{"formula": "OH-terminated amorphous SiO2 (4.1 OH nm⁻²)", "case": "reaction O-H* + Hf(NEtMe)4 → O-Hf(NEtMe)3* + HNEtMe (Hf(NEtMe)4 = tetrakis(ethylmethylamido)hafnium) at a full inhibitor layer of bis(dimethylamino)dimethylsilane (bound by SiMe2(NMe2)2 + H* → SiC4H12N* + C2H7N; 2.1 per nm²), less one molecule per cell,, 1.45 nm² supercell", "xc": "r²SCAN+rVV10", "remark": "one patch of a glass that a learned potential made; the reference layer relaxed to a lower form; the slab has a lower form", "reacting H-N distance at the transition state [Å]": 1.37, "reacting Hf-O distance at the transition state [Å]": 2.96, "reacting O-H distance at the transition state [Å]": 1.15, "reacting Hf-N distance at the transition state [Å]": 2.12}
{"formula": "the reaction Hhfac* → hfac* + H* on Al-terminated θ-CuAl2(001)", "case": "Hhfac: hexafluoroacetylacetone (enol), hfac: hexafluoroacetylacetonate", "xc": "rev-vdW-DF2", "remark": "not checked against measurements; the surface itself rearranges", "reaction energy (each species adsorbed separately) [eV]": -0.60}
{"formula": "InGaZnO4 with an amorphous structure", "case": "O atom (bonded to 1 In, 1 Ga and 2 Zn; to 1 In, 2 Ga and 1 Zn without the defect; 2.25 Å from the defect) at an O vacancy (charge 0; the missing O was bonded to 1 In, 1 Ga and 2 Zn; nearest metals Ga at 1.7 Å, Zn at 1.8 Å, Zn at 2.3 Å, In at 2.4 Å and Zn at 3.2 Å)", "xc": "r²SCAN", "remark": "not checked against measurements; a learned potential made the glass; with the core hole its sign may differ", "initial-state O 1s binding-energy shift (relative to its element's mean in the defect-free film) [eV]": -0.24, "initial-state O 1s binding-energy shift (relative to the same atom without the defect) [eV]": 0.01}
{"formula": "W(OH)⁻ formation by electron attachment to gas-phase WF(OH) with loss of a neutral fluorine atom", "xc": "PBE0-D3(BJ)//ωB97X-D3(BJ)", "remark": "not checked against measurements; a ground state's spin is unsure", "thermochemical threshold energy at 0 K [eV]": 5.30}
{"formula": "F-adsorbed Si(100) (θ = 10.2 F/nm², clean starting surface: p(2×2), buckled dimers)", "case": "1.18 nm² surface cell", "xc": "r²SCAN+rVV10", "remark": "a rebuilt layer, which a real surface needn't reach; from a provisional projection", "mean ICOHP of the intact back bonds to Si before the modification (surface Si bonded to 1 F of the added atoms) [eV]": -5.59, "mean ICOHP of the intact back bonds to Si after the modification (surface Si bonded to 1 F of the added atoms) [eV]": -5.57}
{"formula": "TiI4 on the hydroxylated (0001) face of alpha-phase Al2O3 bearing 15.3 bridging OH nm⁻²", "case": "intact molecule, surface coverage 0.73 nm^-2", "xc": "HSE06-D3//r²SCAN+rVV10", "remark": "not checked against measurements", "adsorption energy (negative if bound) [eV]": -2.29}
{"formula": "gaseous MoF5(NHtBu)⁻", "case": "doublet, anion of: (tert-butylamido)pentafluoromolybdenum", "xc": "ωB97X-D3(BJ)", "highest Hirshfeld spin population on one F atom": 0.06, "Hirshfeld spin population on the tert-butylamido ligand": 0.00}
{"formula": "clean C54-TiSi2(001) slab", "case": "surface Ti atom (bonded to 8 Si, and to Cl of the adsorbate; level with the adsorbate-free surface's top heavy atom; one of 3 alike) beside intact adsorbed Si2Cl6, surface coverage 0.64 nm⁻²", "xc": "PBEsol ΔSCF on r²SCAN+rVV10 geometries", "remark": "its lab check passed, but had no case like this; the thin slab distorts; the surface is metastable, as it has a lower form; partly dissociated, with a bond stretched by over 18%; at best metastable, as a reacted form is lower; a bond of the surface opens", "core-level Ti 2p3/2 binding-energy shift (relative to the substrate's own line) [eV]": 0.54}
{"formula": "sinoite (disilicon dinitride oxide)", "case": "Ti atom occupying a Si lattice site (Ti_Si), charge -1, spin 1/2, about C1 symmetry, nucleus: Si with 1 O at 1.63 Å and 3 N at 1.67 to 1.74 Å, 3.02 Å from the atom with the most spin", "xc": "r²SCAN on HSE06 geometries", "remark": "the isotropic part lacks core polarization", "isotropic ²⁹Si hyperfine coupling a [MHz]": -17.0, "axial ²⁹Si hyperfine coupling b (A∥ = a + 2b) [MHz]": -1.24}
{"formula": "gas-phase reaction La(OEt)3 → LaH(OEt)2 + MeCHO", "xc": "PBE0-D3(BJ)", "remark": "not checked against measurements", "reaction enthalpy at 298 K [kJ/mol]": 247.8, "reaction entropy at 298 K and 1 bar [J/(mol K)]": 164}
{"formula": "Si-substituted Hf0.5Zr0.5O2 (monoclinic, P21/c) with a Si cation fraction of 6.25%", "case": "epitaxial constraint: polar phase (001), biaxial strain +3%, orientation of lowest energy for this phase, 1 SQS, Hf15Zr15Si2O64", "xc": "r²SCAN+rVV10", "mean Bader charge of Si [e]": 3.29, "mean Bader charge of Hf [e]": 2.73, "mean Bader charge of Zr [e]": 2.68, "mean Bader charge of O [e]": -1.37}
{"formula": "NH2/NH3-terminated AlN(0001) (75%/25% of top-layer Al sites) after N-H* + MoOCl4 → N-MoOCl3* + HCl", "case": "reaction MoOCl3* + H2 → MoHCl3(OH)*, surface cell area 1.00 nm², p = 10 Pa", "xc": "transition-state theory on HSE06-D3(BJ)//r²SCAN+rVV10", "remark": "not checked against measurements; the polar slab has an unscreened field; the precursor's own reaction is doubtful; the reference surface relaxed to a lower form; with estimated vibrations", "log10 of the rate constant of the reaction from the adsorbed state in s⁻¹ (250 °C)": -10.3}
{"formula": "hexagonal GeNb3S6", "sg": "P63/mcm, No. 193", "case": "r²SCAN geometry", "xc": "LAK + Boltzmann transport with a constant mean free path", "remark": "the same calculation in r2SCAN missed its lab check; so anisotropic that a polycrystal's value can lie far from the mean", "apparent carrier density from the size of the mean Hall coefficient at 295 K [×10²² cm⁻³]": 0.509, "Hall mobility at 295 K per nm of mean free path [cm²/(V s)]": 3.48}
{"formula": "a-In–Ga–Zn–O with cation ratio In:Ga:Zn = 3:1:2", "case": "O atom (neighbours Ga at 1.89 Å (which has 4 O), In at 2.19 Å (4 O), In at 2.20 Å (6 O), In at 2.57 Å (5 O); 3.39 Å from the defect) at an O vacancy (charge +1; the missing O was bonded to 1 In, 1 Ga and 2 Zn; nearest metals Ga at 1.8 Å, In at 2.0 Å, Zn at 2.6 Å, Zn at 2.8 Å and Zn at 2.9 Å)", "xc": "r²SCAN", "remark": "a learned potential made the glass; the structure isn't a minimum in HSE06; this form is never the stable one in HSE06", "net s spin on the atom (in its PAW sphere) [electrons]": 0.005, "net p spin on the atom (in its PAW sphere) [electrons]": 0.061}
{"formula": "reaction MoCl2(OH)(g) → MoCl2(g) + OH(g)", "xc": "PBE0-D3(BJ)//ωB97X-D3(BJ)", "remark": "not checked against measurements", "bond dissociation energy at 0 K [eV]": 4.18}
{"formula": "a-In–Ga–Zn–O with cation ratio In:Ga:Zn = 10:1:1", "case": "O atom (bonded to 4 In; to 3 In without the defect; 3.55 Å from the defect) at an O vacancy holding one H (charge +1; as H on metal; the missing O was bonded to 3 In; nearest metals In at 2.1 Å, In at 2.3 Å, In at 2.4 Å, In at 2.9 Å and Zn at 3.2 Å)", "xc": "HSE06 on r²SCAN geometries", "remark": "such values missed their lab check; a learned potential made the glass", "quadrupole coupling C_Q of ¹⁷O [MHz]": 3.70}